| formula | symmetry | case | theory | remark | result |
|---|---|---|---|---|---|
| bare Ru(0001) | - | reaction Hf(NMe2)4 → C8H23HfN4* + H* (by C-H scission; Hf(NMe2)4 = tetrakis(dimethylamido)hafnium) at a full inhibitor layer of 2,2,6,6-tetramethyl-3,5-heptanedione (enol) (bound by Hthd → C11H19O2* + ½ H2; 1.9 per nm²), 1.57 nm² cell | r2SCAN+rVV10 | - | Bader atomic charge of the Ru atom taking part in the reaction, at the transition state 0.03 e; Bader atomic charge of the C atom taking part in the reaction, at the transition state 0.59 e; Bader atomic charge of the H atom taking part in the reaction, at the transition state -0.18 e |
| gaseous AgCl(CO) | - | name: carbonylchlorosilver | binary-encounter-Bethe (BEB) theory on Hartree-Fock orbitals with an ωB97M-V threshold | not checked against measurements; Hartree-Fock's electronic state may differ from DFT's | total ionisation cross section σ_ion for 70 eV electrons 10.7 Å²; total ionisation cross section σ_ion for 100 eV electrons 10.6 Å²; total ionisation cross section σ_ion for 200 eV electrons 8.76 Å²; total ionisation cross section σ_ion for 500 eV electrons 5.38 Å²; total ionisation cross section σ_ion for 1000 eV electrons 3.33 Å² |
| gas-phase reaction CoCp(CO)2 → CoCp(CO) + CO | - | - | r2SCAN+rVV10//PBE0-D3(BJ) | the same calculation in ωB97M-V missed its lab check | enthalpy of reaction at 298 K 193.5 kJ mol⁻¹ |
| an isolated pair of neutral F and Tl atoms | - | lowest electronic state found, positive if the Tl end is positive | scalar-relativistic r2SCAN | - | dipole moment at a separation of 1.2 Å -4.86 D; dipole moment at a separation of 1.3 Å -3.39 D; dipole moment at a separation of 1.4 Å -2.13 D; dipole moment at a separation of 1.5 Å -1.03 D; dipole moment at a separation of 1.6 Å -0.04 D; dipole moment at a separation of 1.8 Å 1.72 D |
| free-standing (101) slab of tetragonal (P42/nmc) HfO2 with 8 cation layers | - | 4 O removed from each face of the 45 Å² slab cell with 2 F added for each one, indexed using cell edges of 3.6, 3.6 and 5.2 Å | r2SCAN+rVV10 | not checked against measurements; it may have no barrier to the lower form; only metastable | (d_1,2 − d_bulk)/d_bulk for cation planes numbered from the face with higher E_vac 5.1 %; (d_2,3 − d_bulk)/d_bulk for cation planes numbered from the face with higher E_vac 1.1 %; (d_3,4 − d_bulk)/d_bulk for cation planes numbered from the face with higher E_vac 0.2 %; (d_4,5 − d_bulk)/d_bulk for cation planes numbered from the face with higher E_vac 0.3 %; (d_5,6 − d_bulk)/d_bulk for cation planes numbered from the face with higher E_vac 0.3 %; (d_6,7 − d_bulk)/d_bulk for cation planes numbered from the face with higher E_vac 1.7 % |
| single Sb atom inserted into an amorphous SiN:H network with 20 at.% H | - | net charge +3, Fermi energy at midgap, cell average over ground-state sites | PBEsol on r2SCAN geometries | not checked against measurements; the glass is a bond-switching model; the guest binds to a flaw of the glass in some cells | formation energy with μ_Sb = E(bulk Sb) 5.07 eV; solution energy relative to a free Sb atom 1.97 eV |
| unsupported ultrathin film of rutile-phase TiO2 (P42/mnm) consisting of 6 cation planes parallel to (100) | - | bare slab subjected to a biaxial strain of -2% | r2SCAN+rVV10 | not checked against measurements | mean cation–O bond length for 2-coordinate O at the surface 1.83 angstrom; average Bader charge on surface O atoms bonded to 2 cations -1.06 e; mean cation–O bond length for 3-coordinate O at the surface 1.97 angstrom; average Bader charge on surface O atoms bonded to 3 cations -1.20 e |
| Si | - | (B_Si–Cr_i) defect complex, charge 0, spin 5/2, about C3v symmetry, nucleus: Si with 4 Si at 2.34 to 2.46 Å and 1 Cr at 2.48 Å, 2.48 Å from the atom with the most spin, mean of 3 alike | DD-PBE0 on HSE06 geometries | the isotropic part lacks core polarization | isotropic hyperfine constant a(²⁹Si) 6.26 MHz; ²⁹Si anisotropic hyperfine parameter b (with A∥ = a + 2b) -1.03 MHz |
| gaseous TaCl3(OiPr) | - | name: trichloro(isopropoxo)tantalum | ωB97X-D3(BJ) | - | center-to-ligand Ta-Cl separation 2.302 angstrom; Ta–O separation 1.847 angstrom; narrowest Cl–Ta–Cl angle 100 degrees; largest chlorine–tantalum–chlorine bond angle 127 degrees; smallest angle subtended at tantalum by its chlorine and oxygen neighbours 101 degrees; widest angle at tantalum between Ta–Cl and Ta–O bonds 129 degrees |
| slab model of the antipolar orthorhombic Pbca Hf0.5Zr0.5O2 (201) surface (free-standing, 7 cation layers) | - | bare slab with cations ordered in alternating Hf and Zr planes, Miller indices for a 10.0 × 5.2 × 5.1 Å cell | one-shot HSE06 on r2SCAN+rVV10 orbitals and geometries | not checked against measurements | surface formation energy (mean of both faces) 1.50 J/m2; ΔE vs. bulk monoclinic (P21/c) 555.6 meV per cation; bulk energy of the parent phase with respect to monoclinic P21/c bulk 54.8 meV per cation |
| ZnInGaO4 | R3m, rhombohedral | vanadium substituting for In, ordered cell, q = +2, no phonon-electron scattering, n_def = 1e20 cm⁻³, isotropic average | PBEsol (partly with r2SCAN force constants) + T-matrix and Boltzmann transport | the same calculation in r2SCAN missed its lab check on dopants that give free carriers; the defect's scattering is probably a little low; the change in the bonds probably reaches beyond the atoms calculated; the real, disordered material conducts heat much less well | κ_lat(200 K) 26.7 W/m-K; κ_lat(400 K) 12.8 W/m-K; κ_lat(600 K) 8.52 W/m-K |
| initially clean wurtzite ZnO (10-10) with 0.7 O per nm² replaced by Br at 2 Br per O | - | 1.34 nm² slab cell | HSE06//r2SCAN+rVV10 | - | E_VBM − E_vac of the slab -7.02 eV; absolute conduction band edge energy of the slab (vacuum scale) -4.45 eV |
| clean Mo(110) | - | surface Mo atom (bonded to 10 Mo, and to N and Ta of the adsorbate; 0.2 Å above the adsorbate-free surface's top heavy atom) beside the adsorbed product of the step Ta(NMe2)5 → Ta(NMe2)4* + NMe2*, adsorbed at a surface density of 0.89 × 10¹⁴ per cm² | r2SCAN+rVV10 | the product may have lower forms | minimum Mo–Mo bond length 2.68 angstrom; maximum Mo–Mo bond length 3.23 angstrom; substrate–adsorbate bond distance d(Mo–N) 2.24 angstrom; substrate–adsorbate bond distance d(Mo–Ta) 2.79 angstrom |
| Si (Fd-3m) with Te on 3.12% of the Si sites (1.5×10²¹ cm⁻³) | - | periodic array of neutral dopants, at the undoped r2SCAN lattice, no spin-orbit coupling | r2SCAN | not checked against measurements | shift with doping of the lowest-lying state of the split conduction band minimum (CBM) -0.311 eV; spectral weight of the lowest level formed by splitting of the conduction band edge Ec 75 %; dopant-induced shift of the second-lowest CBM sublevel 0.200 eV; unfolded spectral weight of the second-lowest component of the split conduction band minimum 19 % |
| polar orthorhombic (Pca21) Hf0.5Zr0.5O2 with Al on 3.12% of the cation sites, Ga on 3.12% of the cation sites and compensating vacancies on 1.56% of the O sites | - | stress-free, one quasi-random Hf15Zr15AlGaO63 cell, lowest unconstrained path found for polarization reversal in 32 formula units | r2SCAN+rVV10 | not checked against measurements | energy barrier for polarization reversal 31.0 meV per formula unit |
| 4H-SiC | P63mc, hexagonal | Fe_Si center, 4H polytype, charge +2, spin 1, on the hexagonal site of Si, about C3v symmetry, nucleus: C with 4 Si at 1.87 to 1.90 Å, 3.61 Å from the atom with the most spin, mean of 9 alike | r2SCAN on HSE06 geometries | may be spin-contaminated | local spin population from Voronoi analysis 0.000 electrons |